[PET-OMAD-S (machine-learned potential)] tetragonal Sn2AuCu2Ag (100) in I4mm, 6.2 Å film: surface energy = 0.92 J/m2
[PET-OMat-S (machine-learned potential)] C54 titanium disilicide (001) in Fddd, 10.6 Å film: surface energy = 1.71 J/m2
[GGA-PBEsol] cubic EuO (europium monoxide) in Fm-3m, (110) face, 7.0 Å film: surface energy = 1.16 J/m2
[r²SCAN] 2H delafossite silver cobalt oxide (11-20), 5.8 Å film (remark: doubtful: it includes the strain energy of another functional's geometry): surface energy = 1.62 J/m2
[PET-OMat-S (machine-learned potential)] SrCd2As2 in P-3m1, (10-11) surface, 6.8 Å film: surface energy = 0.34 J/m2
[LDA] Cd2HgSeTe2 in P3m1, (11-20) surface, 6.8 Å film (remark: doubtful: it includes the strain energy of another functional's geometry): surface energy = 0.40 J/m2
[r²SCAN] tetragonal Nb4CN2 (100) in I4/mmm, 4.4 Å film (remark: doubtful: it includes the strain energy of another functional's geometry): surface energy = 1.70 J/m2
[LDA] monoclinic ordered PdGe0.5Si0.5 (001) in P2_1/m, 6.3 Å film (remark: doubtful: it includes the strain energy of another functional's geometry): surface energy = 1.44 J/m2
[r²SCAN] AlMoB MAB phase (001), 7.7 Å film: surface energy = 2.96 J/m2
[WC] chalcopyrite copper gallium sulfide (110), 7.5 Å film (remark: doubtful: it includes the strain energy of another functional's geometry): surface energy = 0.54 J/m2
[LDA] NaBiTe2 in R3m, (11-20) surface, 7.9 Å film (remark: doubtful: it includes the strain energy of another functional's geometry): surface energy = 0.22 J/m2
[r²SCAN] monoclinic AlCuNi (010) in Cm, 6.8 Å film (remark: doubtful: it includes the strain energy of another functional's geometry): surface energy = 1.95 J/m2
[GGA-PBE] monoclinic MoWGe2Si2 (100) in C2/m, 12.1 Å film: surface energy = 1.85 J/m2
[PBEsol+D3(BJ)] monoclinic ZnSiO3 (zinc metasilicate) in C2/m, (100) face, 11.8 Å film (remark: doubtful: it includes the strain energy of another functional's geometry): surface energy = 2.14 J/m2
[PET-OMat-S (machine-learned potential)] γ-CuTi (001) in P4/nmm, 17.5 Å film: surface energy = 2.38 J/m2
[PET-OMat-S (machine-learned potential)] monoclinic PtIrGeSi (010) in P2_1/m, 3.7 Å film: surface energy = 1.07 J/m2